First-principles data

DFT (PBEsol) run on (011)-twinned MnP-type NiSi with Ni replaced by Mn at the twin boundary, 1.51 solutes per nm² of boundary (remark: not checked against measurements) finished: segregation energy from the same sort of site in bulk NiSi (negative if bound) (most stable site) = -0.11 eV